Compound & Space group & Case & Method & Remark & Result \\
\hline
orthorhombic AlIn$_{4}$P$_{4}$Sb & Imm2, orthorhombic & - & DFT-PBEsol & - & formation energy -0.21 eV per atom \\
tetragonal Mg$_{5}$STe$_{4}$ & I-4m2, tetragonal & - & DFT-HSE06 & - & computed lowest direct band-gap energy E$_{dir}$ 3.041 eV \\
monoclinic Zr$_{6}$MoTi$_{2}$N$_{3}$ & C2/m, monoclinic & under uniaxial strain of -3% in the [010] direction, other dimensions fixed & PET-MAD-S 1.6 (machine-learned potential) & without LO-TO splitting & highest optical phonon frequency at Γ 691 cm-1 \\
orthorhombic Mg$_{3}$SSe$_{2}$ & Immm, orthorhombic & ε$_{biax}$ = -2% in the (001) plane & DFT (LDA) & - & energy difference ΔE with respect to the unstrained lattice 7.550 meV per atom; average in-plane stress (tensile positive) -3.256 GPa \\